Calculated properties

Calculations on PbBrI (space group C2/m, No. 12) with AFQMC yield a cohesive energy per atom of 2.932 eV atom⁻¹.